Calculated properties

monoclinic GaInN₃Sc (C2), neutral missing N atom (v_N) (site 3 of 3), 36-atom supercell, referenced to the pure elements
functional: r2SCAN+rVV10+SOC
remark: doubtful: it includes the strain energy of another functional's geometry
E_form: 3.2 eV